First-principles data

Calculations on a single Sn adatom on Ru(0001), with a full layer of H in fcc hollows with rev-vdW-DF2 (remark: the same calculation in r2SCAN+rVV10 missed its lab check on barriers) yield a hopping diffusion barrier in the easiest direction of 0.617 eV.
Calculations on an N atom (in C8H24N4Ta; bonded to 2 C and Ta) of the adsorbed product of the step Ta(NMe2)5 → Ta(NMe2)4* + NMe2* on clean W(110) (adsorbate coverage of 0.88 per nm²) with RPBE ΔSCF on r2SCAN+rVV10 geometries (remark: its lab check passed, but had no case like this; the product may have lower forms; the hole is probably overscreened in this small cell; a charge-transfer final state, so the main line may lie higher) yield a core-level N 1s binding energy (from the Fermi level, calibrated to one measured line) of 398.57 eV.
With rev-vdW-DF2, we obtain for the CH4–ScSi(010) adsorption system (scandium/silicon surface termination, Miller indices in the c < a < b setting) a zero-point energy change on adsorption of 0.03 eV, a net Bader charge on the adsorbate of -0.07 e, a work function change on adsorption (one adsorbate per 1.16 nm²) of -0.20 eV and a highest harmonic wavenumber of the adsorbate of 3067 cm-1.
Calculations on a Si atom (in C3H9O4Si; bonded to 2 O and C, and to O of the surface) of the adsorbed product of the step O-SiMe2(OMe)* + O3 → O-SiMe(OMe)(OOOMe)* (earlier: SiMe2(OMe)2 binds at O-H and loses OMe as MeOH) on hydroxylated α-cristobalite SiO2(101) (single silanols, 4.9 OH/nm²) (adsorbate coverage of 0.61 per nm²) with r2SCAN ΔSCF on r2SCAN+rVV10 geometries (remark: not checked against measurements; the product may have lower forms) yield a core-level Si 2p3/2 binding-energy shift (relative to Si bonded to 2 O and 2 C in gaseous SiMe2(OMe)2) of 1.31 eV, an initial-state part of the Si 2p3/2 shift (relative to Si bonded to 2 O and 2 C in gaseous SiMe2(OMe)2) of 1.86 eV and a final-state (screening) part of the Si 2p3/2 shift (relative to Si bonded to 2 O and 2 C in gaseous SiMe2(OMe)2) of -0.55 eV.
With HSE06 on r2SCAN geometries, we obtain for a Zn atom (bonded to 5 O at 1.95 to 2.46 Å) in amorphous In-Zn oxide (In:Zn = 1:2) (defect-free, quenched sample 3) (remark: such values missed their lab check; a learned potential made the glass) a quadrupole coupling C_Q of ⁶⁷Zn of 29.4 MHz.
Calculations on the reaction Ni(CH2CHCH2)2* → Ni(CH2CHCH2)(CH2CHCH)* + H* on Ni-terminated δ-Ni2Si(100) (axes b < a < c) precovered with 5.7 Cl per nm² (1.05 nm² cell) with harmonic transition-state theory on RPBE//rev-vdW-DF2 (remark: may be too fast, as any rise to the separated fragments isn't counted) yield a log10 of the reaction probability per collision from the gas (300 °C, if the layer doesn't block it) of -21.0.
Calculations on the reaction Rh(EtCp)(chd)* → Rh(EtCp)* + chd* on Rh(211) precovered with 7.9 NH per nm² (1.78 nm² cell, chd: 1,3-cyclohexadiene) with r2SCAN+rVV10//rev-vdW-DF2 (remark: the same calculation in rev-vdW-DF2 missed its lab check on clean surfaces' barriers; the slab's lower magnetic state isn't used) yield an activation barrier from the adsorbed reactant of 0.75 eV.
Calculations on an In atom (neighbours O at 2.16, 2.20, 2.20, 2.20 and 2.21 Å; H at 1.90 Å; nearest metal In at 3.10 Å; 1.9 Å from the defect) at an O vacancy holding one H (charge +1; as H on metal; the missing O was bonded to 4 In; nearest metals In at 2.0 Å, In at 2.1 Å, In at 2.2 Å, In at 2.9 Å and In at 3.5 Å) in a-In2O3 with HSE06 ΔSCF on r2SCAN geometries (remark: not checked against measurements; a learned potential made the glass; without the cell's charged background, about 0.2 eV higher per unit of positive charge) yield a core-level In 3d binding-energy shift (relative to its element's mean in the defect-free film) of 0.11 eV.
Calculations on the reaction H2(g) → H* + H* (dissociative adsorption) at the two atoms of one dimer (bare As and bare As) on clean InAs(001)-β2(2×4) (top dimer, 2.96 nm² surface cell) with RPBE//r2SCAN+rVV10 (remark: not checked against measurements) yield an adsorption energy before reaction (negative if bound) of 0.06 eV and a reaction energy (from the separated reactants to the product) of 0.89 eV.
Calculations on an O atom (bonded to C, and to 2 Mo of the surface) of intact adsorbed HCHO on bare Mo(110) (coverage 0.89 per nm²) with PBEsol ΔSCF on r2SCAN+rVV10 geometries yield a core-level O 1s binding energy (from the Fermi level, calibrated to one measured line) of 531.43 eV.
Calculations on a nearest-neighbor Ti(Hf)–V(O) pair in hafnon (HfSiO4) (charge 0, atom: Ti with 7 O at 2.02 to 2.24 Å, part of the defect) with r2SCAN ΔSCF (remark: such values missed their lab check, which had only other elements; less sure, as charge may have moved towards the hole) yield a core-level Ti 2p binding-energy shift (relative to Ti on Hf's site at charge 0) of -1.03 eV and a final-state (screening) part of the Ti 2p shift (relative to Ti on Hf's site at charge 0) of -0.36 eV.
Calculations on BeO:Mg (41.7 cat%), layered hexagonal structure with the layers fixed flat (σ = 0, single SQS configuration, Be28Mg20O48) with DFT-LDA (remark: not checked against measurements) yield an energy relative to the wurtzite phase of 168.6 meV per formula unit.